Computed values

We ran DFT-r2SCAN on a Ga atom (bonded to 4 O; 3.26 Å from the defect) at an O vacancy holding one H (charge +1; as H on metal; the missing O was bonded to 1 Ga and 2 Zn; nearest metals Ga at 1.8 Å, Zn at 2.1 Å, Zn at 2.8 Å, In at 3.1 Å and Ga at 3.7 Å) in reduced-density amorphous InGaZnO$_4$ (ρ = 4.75 g cm⁻³) (remark: not checked against measurements; a learned potential made the glass; without the cell's charged background, about 0.2 eV higher per unit of positive charge; with the core hole its sign may differ) and found that its initial-state ΔBE(Ga 1s) vs. the Ga mean in the defect-free film is 0.78 eV and its Ga 1s binding energy shift without final-state effects, relative to the same atom in the absence of the defect is 0.12 eV.